Relaxed structures from a DFT study of the aqueous equilibrium [Ru(C10H12N2O8)(H2O)]⁻ ⇌ [Ru(C10H12N2O8)(OH)]²⁻ + H⁺; ligand, in any protonation state: ethylenediaminetetraacetate

They can include metastable forms and fragments. Learned potentials proposed many of the starting structures.

A dissolved species (10 C, 13 H, 2 N, 9 O and 1 Ru atoms, charge -2, doublet), relaxed in B3LYP-D4 in a continuum of water:
35
pbc="F F F"
Ru -0.298 0.919 -0.919
O -0.73 -0.592 -2.27
C -1.513 -1.521 -1.858
O -1.854 -2.495 -2.55
C -2.064 -1.41 -0.438
N -1.558 -0.236 0.341
C -2.67 0.664 0.735
C -3.077 1.551 -0.442
O -2.149 1.784 -1.309
O -4.215 2.034 -0.503
C -0.697 -0.645 1.486
C 0.644 -1.115 0.959
N 1.297 -0.066 0.098
C 2.216 -0.694 -0.893
C 3.43 -1.485 -0.365
O 4.117 -2.028 -1.274
O 3.666 -1.538 0.867
C 1.992 0.979 0.91
C 1.141 2.208 1.212
O 0.103 2.394 0.477
O 1.502 2.989 2.106
H -3.158 -1.353 -0.519
H -1.836 -2.343 0.095
H -3.531 0.099 1.122
H -2.312 1.336 1.529
H -0.581 0.221 2.149
H -1.176 -1.45 2.065
H 0.518 -2.011 0.337
H 1.307 -1.377 1.793
H 2.595 0.104 -1.545
H 1.618 -1.367 -1.52
H 2.856 1.345 0.336
H 2.374 0.558 1.847
O 0.788 1.899 -2.238
H 1.253 2.643 -1.822

A dissolved species (10 C, 15 H, 2 N, 10 O and 1 Ru atoms, charge -2, doublet), relaxed in B3LYP-D4 in a continuum of water:
38
pbc="F F F"
Ru -0.657 -0.026 1.01
O -3.059 2.337 -3.107
C -2.416 1.272 -2.89
O -2.207 0.359 -3.727
C -1.869 1.16 -1.452
N -1.138 -0.07 -1.057
C -1.967 -1.297 -1.205
C -1.467 -2.41 -0.293
O -0.821 -2.031 0.768
O -1.71 -3.593 -0.548
C 0.16 -0.229 -1.793
C 1.252 0.56 -1.111
N 1.399 0.145 0.325
C 2.25 -1.073 0.374
C 2.549 -1.767 1.713
O 2.044 -1.369 2.804
O 3.335 -2.737 1.611
C 2.003 1.267 1.084
C 0.97 2.363 1.322
O -0.264 1.992 1.251
O 1.327 3.518 1.589
H -1.202 2.016 -1.284
H -2.714 1.276 -0.762
H -2.996 -1.062 -0.898
H -1.992 -1.644 -2.245
H 0.41 -1.297 -1.814
H 0.047 0.098 -2.834
H 2.21 0.426 -1.638
H 1.015 1.631 -1.134
H 1.791 -1.833 -0.271
H 3.228 -0.824 -0.072
H 2.881 1.672 0.557
H 2.33 0.903 2.067
O -2.55 0.161 1.51
O -0.194 -0.201 3.094
H -2.62 0.262 2.472
H -0.087 0.667 3.515
H 0.729 -0.623 3.067

A dissolved species (10 C, 13 H, 2 N, 9 O and 1 Ru atoms, charge -2, doublet), relaxed in B3LYP-D4 in a continuum of water:
35
pbc="F F F"
Ru -0.005 0.648 1.029
O 0.722 2.226 -0.07
C 1.772 2.033 -0.785
O 2.305 2.907 -1.483
C 2.379 0.634 -0.752
N 1.617 -0.343 0.083
C 2.445 -0.838 1.212
C 2.507 0.192 2.353
O 1.51 0.997 2.469
O 3.478 0.176 3.126
C 0.973 -1.407 -0.738
C -0.224 -0.813 -1.462
N -1.23 -0.162 -0.538
C -2.043 0.738 -1.404
C -3.24 1.513 -0.826
O -3.528 1.459 0.4
O -3.869 2.178 -1.689
C -2.078 -1.202 0.108
C -1.463 -1.786 1.37
O -0.549 -1.077 1.957
O -1.869 -2.862 1.819
H 3.403 0.727 -0.366
H 2.463 0.267 -1.784
H 3.459 -1.103 0.881
H 1.971 -1.74 1.624
H 0.687 -2.23 -0.073
H 1.681 -1.812 -1.479
H -0.728 -1.588 -2.059
H 0.12 -0.036 -2.158
H -1.358 1.484 -1.828
H -2.436 0.146 -2.249
H -3.015 -0.729 0.43
H -2.324 -2.007 -0.601
O -1.335 1.739 1.975
H -2.195 1.668 1.508

A dissolved species (10 C, 13 H, 2 N, 9 O and 1 Ru atoms, charge -2, doublet), relaxed in B3LYP-D4 in a continuum of water:
35
pbc="F F F"
Ru -0.767 -0.771 0.7
O -2.035 0.834 0.9
C -1.54 1.953 1.29
O -2.203 2.987 1.449
C -0.042 1.976 1.571
N 0.646 0.676 1.3
C 1.231 0.113 2.545
C 0.157 -0.573 3.408
O -0.875 -1.043 2.797
O 0.348 -0.681 4.629
C 1.585 0.768 0.143
C 0.793 0.815 -1.157
N -0.155 -0.348 -1.301
C -1.304 -0.003 -2.172
C -1.035 0.348 -3.649
O -2.07 0.671 -4.298
O 0.132 0.295 -4.111
C 0.544 -1.581 -1.762
C 1.139 -2.405 -0.629
O 0.658 -2.201 0.559
O 2.002 -3.254 -0.867
H 0.413 2.776 0.971
H 0.095 2.252 2.626
H 1.753 0.885 3.128
H 1.961 -0.661 2.269
H 2.212 1.671 0.222
H 2.253 -0.1 0.179
H 0.184 1.728 -1.192
H 1.485 0.845 -2.008
H -1.824 0.848 -1.713
H -2 -0.854 -2.153
H -0.194 -2.232 -2.254
H 1.326 -1.35 -2.496
O -2.223 -1.997 0.147
H -2.647 -2.385 0.928

A dissolved species (10 C, 15 H, 2 N, 10 O and 1 Ru atoms, charge -2, doublet), relaxed in B3LYP-D4 in a continuum of water:
38
pbc="F F F"
Ru 0.019 -1.213 0.358
O -3.505 -0.717 -0.432
C -3.097 -0.031 -1.418
O -3.683 0.043 -2.522
C -1.812 0.809 -1.242
N -0.519 0.052 -1.314
C -0.518 -0.872 -2.479
C -1.076 -2.246 -2.094
O -0.978 -2.566 -0.847
O -1.544 -2.994 -2.96
C 0.607 1.038 -1.36
C 0.901 1.565 0.033
N 1.184 0.457 1.012
C 1.078 0.969 2.415
C -0.161 1.786 2.824
O 0.061 2.735 3.612
O -1.31 1.45 2.412
C 2.598 -0.025 0.87
C 2.813 -1.024 -0.257
O 1.78 -1.689 -0.628
O 3.951 -1.19 -0.723
H -1.796 1.563 -2.042
H -1.855 1.322 -0.275
H -1.068 -0.452 -3.333
H 0.52 -1.041 -2.796
H 0.348 1.882 -2.018
H 1.48 0.542 -1.797
H 1.761 2.251 0.003
H 0.038 2.125 0.406
H 1.958 1.599 2.609
H 1.133 0.097 3.084
H 2.865 -0.557 1.794
H 3.281 0.831 0.764
O -1.75 -0.878 1.44
O 0.585 -2.382 1.819
H -2.506 -0.808 0.774
H -1.641 0.036 1.848
H -0.141 -2.466 2.458

A dissolved species (10 C, 13 H, 2 N, 9 O and 1 Ru atoms, charge -2, doublet), relaxed in B3LYP-D4 in a continuum of water:
35
pbc="F F F"
Ru -1.315 -0.107 0.149
O -1.473 1.808 -0.62
C -0.709 2.697 -0.097
O -0.686 3.886 -0.453
C 0.218 2.26 1.037
N 0.155 0.803 1.377
C -0.304 0.6 2.773
C -1.824 0.751 2.859
O -2.47 0.488 1.772
O -2.366 1.065 3.925
C 1.424 0.09 1.062
C 1.549 -0.063 -0.441
N 0.342 -0.743 -1.032
C 0.146 -0.329 -2.45
C 1.252 -0.667 -3.47
O 1.038 -0.202 -4.625
O 2.243 -1.356 -3.127
C 0.406 -2.23 -0.894
C -0.261 -2.773 0.366
O -1.095 -2.001 0.965
O -0.008 -3.932 0.731
H -0.048 2.855 1.922
H 1.246 2.54 0.767
H -0.072 -0.433 3.072
H 0.201 1.284 3.47
H 2.29 0.644 1.457
H 1.394 -0.887 1.56
H 1.632 0.921 -0.919
H 2.454 -0.632 -0.687
H -0.786 -0.789 -2.802
H -0.005 0.758 -2.46
H -0.134 -2.678 -1.74
H 1.443 -2.583 -0.94
O -2.706 -0.877 -1.019
H -3.173 -0.169 -1.49

A dissolved species with 12 outer waters (10 C, 37 H, 2 N, 21 O and 1 Ru atoms, charge -2, doublet), relaxed in B3LYP-D4 in a continuum of water:
71
pbc="F F F"
Ru 0.343 -0.603 1.212
O -0.877 1.028 1.233
C -0.356 2.177 1.43
O -0.998 3.239 1.319
C 1.11 2.201 1.831
N 1.768 0.859 1.729
C 2.302 0.416 3.045
C 1.2 -0.196 3.923
O 0.181 -0.696 3.318
O 1.349 -0.227 5.155
C 2.751 0.808 0.602
C 2.008 0.769 -0.728
N 1 -0.35 -0.795
C -0.142 -0.012 -1.672
C 0.104 0.134 -3.173
O -0.965 0.325 -3.846
O 1.256 0.069 -3.65
C 1.628 -1.649 -1.169
C 2.177 -2.421 0.022
O 1.705 -2.089 1.192
O 2.986 -3.332 -0.137
H 1.647 2.936 1.217
H 1.158 2.557 2.87
H 2.801 1.239 3.576
H 3.042 -0.379 2.873
H 3.412 1.688 0.628
H 3.376 -0.082 0.741
H 1.456 1.706 -0.88
H 2.732 0.675 -1.548
H -0.58 0.928 -1.314
H -0.903 -0.785 -1.535
H 0.853 -2.291 -1.614
H 2.421 -1.513 -1.915
O -1.181 -1.799 0.75
H -1.5 -2.233 1.565
O -3.117 -1.261 -2.869
H -2.417 -0.687 -3.248
H -3.269 -0.902 -1.961
O 3.567 0.822 6.41
H 2.795 0.442 5.928
H 4.327 0.315 6.089
O 1.647 0.484 -6.352
H 1.548 0.318 -5.384
H 0.735 0.731 -6.61
O -1.141 1.036 -6.456
H -1.354 1.981 -6.45
H -1.07 0.786 -5.497
O -2.504 2.461 -3.009
H -1.989 1.666 -3.288
H -3.303 2.444 -3.556
O -1.823 -3.338 -1.372
H -1.506 -2.781 -0.611
H -2.193 -2.686 -2.005
O 0.236 5.653 1.851
H -0.477 6.256 2.105
H -0.215 4.795 1.667
O -3.406 -0.455 -0.235
H -2.588 -0.86 0.145
H -3.279 0.52 -0.189
O -1.638 -2.755 3.464
H -1 -2.025 3.624
H -2.475 -2.439 3.837
O -4.215 -3.91 -0.074
H -4.52 -3.018 0.152
H -3.364 -3.755 -0.552
O 2.384 -3.342 3.563
H 2.168 -2.925 2.698
H 2.869 -4.146 3.329
O -3.238 2.35 -0.336
H -2.935 2.427 -1.272
H -2.504 2.701 0.209

A dissolved species with 12 outer waters (10 C, 37 H, 2 N, 21 O and 1 Ru atoms, charge -2, doublet), relaxed in B3LYP-D4 in a continuum of water:
71
pbc="F F F"
Ru 0.467 -0.795 1.095
O -0.919 0.685 1.496
C -0.479 1.778 1.994
O -1.211 2.745 2.283
C 1.016 1.891 2.24
N 1.796 0.686 1.821
C 2.457 0.049 2.99
C 1.443 -0.763 3.8
O 0.446 -1.246 3.141
O 1.625 -0.955 5.011
C 2.712 0.968 0.679
C 1.892 1.111 -0.592
N 1.011 -0.091 -0.831
C -0.221 0.293 -1.568
C -0.076 0.916 -2.959
O -1.156 1.399 -3.418
O 1.028 0.901 -3.552
C 1.747 -1.21 -1.489
C 2.378 -2.185 -0.507
O 1.957 -2.161 0.704
O 3.23 -2.994 -0.916
H 1.381 2.784 1.714
H 1.162 2.077 3.313
H 2.959 0.793 3.625
H 3.212 -0.662 2.623
H 3.287 1.89 0.857
H 3.424 0.137 0.605
H 1.231 1.984 -0.52
H 2.555 1.263 -1.452
H -0.775 1 -0.939
H -0.846 -0.604 -1.668
H 1.03 -1.798 -2.081
H 2.512 -0.831 -2.178
O -0.793 -2.14 0.413
H -1.666 -2.117 0.855
O -2.439 3.935 0.034
H -2.072 3.508 0.839
H -3.19 4.459 0.351
O 2.527 -5.36 0.333
H 2.811 -6.1 -0.224
H 2.918 -4.559 -0.09
O -1.494 2.637 -5.793
H -1.371 2.201 -4.908
H -1.64 3.574 -5.593
O -3.467 0.407 0.494
H -2.539 0.526 0.796
H -3.5 0.88 -0.371
O -2.291 -0.921 3.992
H -2.639 -0.037 3.739
H -1.347 -0.926 3.736
O -3.378 -2.113 1.691
H -3.039 -1.77 2.55
H -3.582 -1.299 1.182
O -3.31 1.988 -1.778
H -2.54 1.747 -2.347
H -2.986 2.716 -1.201
O 1.196 1.898 -6.078
H 0.29 2.263 -6.177
H 1.173 1.529 -5.156
O -3.583 1.485 3.152
H -3.844 1.14 2.274
H -2.81 2.047 2.929
O -0.18 -4.654 -0.385
H 0.731 -4.868 -0.097
H -0.353 -3.726 -0.077
O -0.119 -2.694 6.285
H 0.433 -3.15 6.937
H 0.5 -2.082 5.821
O 1.554 -0.157 -7.85
H 1.438 0.596 -7.216
H 2.325 0.087 -8.383

A dissolved species with 12 outer waters (10 C, 39 H, 2 N, 22 O and 1 Ru atoms, charge -2, doublet), relaxed in B3LYP-D4 in a continuum of water:
74
pbc="F F F"
Ru -0.174 -0.082 0.701
O -2.986 1.566 -3.439
C -2.451 0.479 -3.054
O -2.469 -0.602 -3.683
C -1.775 0.578 -1.683
N -0.907 -0.533 -1.233
C -1.627 -1.826 -1.053
C -0.901 -2.7 -0.039
O -0.172 -2.086 0.836
O -1.029 -3.932 -0.036
C 0.288 -0.729 -2.122
C 1.401 0.221 -1.741
N 1.754 0.072 -0.286
C 2.68 -1.082 -0.144
C 2.918 -1.678 1.248
O 2.854 -0.956 2.283
O 3.241 -2.896 1.245
C 2.356 1.344 0.191
C 1.259 2.392 0.323
O 0.074 1.934 0.464
O 1.51 3.612 0.298
H -1.176 1.496 -1.668
H -2.569 0.708 -0.935
H -2.629 -1.619 -0.649
H -1.743 -2.364 -2.001
H 0.618 -1.77 -2.016
H 0.008 -0.585 -3.173
H 2.291 0.038 -2.361
H 1.091 1.258 -1.915
H 2.307 -1.892 -0.778
H 3.669 -0.792 -0.539
H 3.148 1.685 -0.493
H 2.798 1.182 1.183
O -1.991 0.111 1.457
O 0.516 0.16 2.701
H -1.938 0.015 2.422
H 0.41 1.092 3.045
H 1.475 -0.09 2.697
O 2.438 -2.385 4.658
H 2.468 -3.304 4.306
H 2.663 -1.845 3.865
O 1.855 -4.701 -0.406
H 0.915 -4.53 -0.217
H 2.34 -4.041 0.137
O -2.33 2.86 2.068
H -2.002 3.452 1.351
H -2.258 1.945 1.711
O 4.114 4.467 -0.023
H 3.182 4.167 0.098
H 4.105 5.402 0.23
O -3.788 -0.768 -6.096
H -4.109 0.154 -6.168
H -3.302 -0.748 -5.235
O -0.042 2.621 3.59
H 0.585 3.273 3.243
H -0.877 2.775 3.075
O -4.441 1.969 -5.684
H -3.933 2.591 -6.226
H -3.888 1.826 -4.871
O -0.39 -4.553 2.772
H -0.574 -4.391 1.825
H -0.443 -3.665 3.197
O 2.381 -4.74 3.138
H 1.409 -4.75 2.976
H 2.731 -4.12 2.458
O -0.305 -2.127 4.184
H 0.629 -2.243 4.479
H -0.246 -1.321 3.633
O -2.279 3.964 -2.352
H -2.942 4.592 -2.676
H -2.56 3.081 -2.706
O -1.281 4.64 0.16
H -1.613 4.363 -0.725
H -0.344 4.362 0.18

A dissolved species with 12 outer waters (10 C, 39 H, 2 N, 22 O and 1 Ru atoms, charge -2, doublet), relaxed in B3LYP-D4 in a continuum of water:
74
pbc="F F F"
Ru 0.045 0.133 0.456
O -2.698 2.782 -3.236
C -2.11 1.661 -3.13
O -2.058 0.782 -4.02
C -1.445 1.444 -1.765
N -0.66 0.205 -1.547
C -1.481 -1.025 -1.69
C -0.865 -2.188 -0.927
O -0.124 -1.878 0.09
O -1.11 -3.351 -1.268
C 0.55 0.135 -2.429
C 1.671 0.954 -1.836
N 1.992 0.488 -0.444
C 2.905 -0.681 -0.544
C 3.322 -1.422 0.73
O 3.107 -0.961 1.877
O 3.934 -2.508 0.505
C 2.607 1.614 0.305
C 1.538 2.586 0.775
O 0.333 2.143 0.797
O 1.85 3.731 1.148
H -0.789 2.302 -1.575
H -2.232 1.477 -1.001
H -2.473 -0.836 -1.253
H -1.618 -1.298 -2.742
H 0.843 -0.919 -2.518
H 0.307 0.491 -3.439
H 2.572 0.892 -2.466
H 1.382 2.011 -1.782
H 2.442 -1.42 -1.207
H 3.839 -0.353 -1.032
H 3.359 2.133 -0.309
H 3.106 1.219 1.199
O -1.812 0.248 1.12
O 0.717 -0.135 2.456
H -1.815 0.804 1.915
H 0.546 0.651 3.057
H 1.692 -0.331 2.398
O 3.082 -4.232 -1.531
H 2.247 -4.628 -1.193
H 3.367 -3.601 -0.834
O 0.653 -3.979 1.855
H 1.619 -4.021 2.061
H 0.523 -3.226 1.238
O 0.029 4.335 3.134
H 0.448 4.952 3.753
H 0.679 4.228 2.398
O -2.785 -1.56 2.931
H -2.476 -1.044 2.147
H -1.954 -1.956 3.287
O 0.674 -5.366 -0.596
H 0.733 -5.131 0.355
H 0.017 -4.707 -0.915
O -0.021 1.741 4.14
H -0.958 1.456 4.258
H -0.054 2.665 3.797
O -0.302 -2.339 3.864
H 0.076 -1.529 3.454
H 0.006 -3.048 3.254
O 3.33 -4.298 2.415
H 3.564 -3.95 3.288
H 3.672 -3.624 1.769
O -2.618 0.786 4.426
H -2.735 -0.079 3.961
H -2.876 0.619 5.344
O -4.037 3.747 -5.376
H -3.516 4.495 -5.705
H -3.524 3.399 -4.599
O -3.312 1.213 -6.437
H -3.65 2.121 -6.288
H -2.853 1.023 -5.582
O -2.537 4.685 -1.286
H -3.273 5.287 -1.468
H -2.607 3.985 -1.983
